According to r²SCAN+SOC, the (11$\bar{2}$0) face of Hf$_{2}$AsP (R3m) (7.3 Å film) has an average DOS within approximately ±0.2 eV of the Fermi level of 0.422 states/eV per atom.